Within r2SCAN and r2SCAN+rVV10, C2H4N8O2Zn (C2/c) is found to have a low-frequency dielectric constant of 5.2.
Within r2SCAN, YLaTeO6 (P-31c) is found to have a low-frequency dielectric constant of 19.3.
Within r2SCAN, Zn4RbP3 (P4/mmm) is found to have a low-frequency dielectric constant of 21.3.
BiMgO3 (R3) was studied in r2SCAN, where its low-frequency dielectric constant equals 20.9.
Within r2SCAN, NbNaO2F2 (P21/c) is found to have a low-frequency dielectric constant of 14.4.
Ga3Rb (I-4m2) was studied in r2SCAN, where its low-frequency dielectric constant equals 28.8.
Au3F8 (P21/c) was studied in r2SCAN+rVV10 and HSE06, where its low-frequency dielectric constant equals 4.7.
Within r2SCAN and r2SCAN+rVV10, Al2Mg2Se3S2 (P-3m1) is found to have a low-frequency dielectric constant of 9.1.
V4Y3LaO16 (C222) was studied in r2SCAN, where its low-frequency dielectric constant equals 11.6.
Within r2SCAN and r2SCAN+rVV10, ScGaTe3 (Pnma) is found to have a low-frequency dielectric constant of 13.5.
Cs4K2CuSi2O8 (P42/mnm) was studied in r2SCAN and HSE06, where its low-frequency dielectric constant equals 8.5.
InPd2Zr2Sb (I-42d) was studied in r2SCAN, where its low-frequency dielectric constant equals 23.8.
Within r2SCAN, KNaNbOF5 (P4/nmm) is found to have a low-frequency dielectric constant of 5.4.
Within r2SCAN, Zn3(BO3)2 (C2/c) is found to have a low-frequency dielectric constant of 7.4.
Cu4In3AlSe8 (P1) was studied in r2SCAN, where its low-frequency dielectric constant equals 12.8.
Within r2SCAN, PbBaNa2O4 (I-42m) is found to have a low-frequency dielectric constant of 13.4.